Calculations on a neutral Cu vacancy (6-fold site) in SrCu5 [P6/mmm] (under +3% of biaxial strain in the (0001) plane, 36-atom cell) with r²SCAN yield a DOS within ~0.4 eV of E_F of 0.382 states/eV per atom.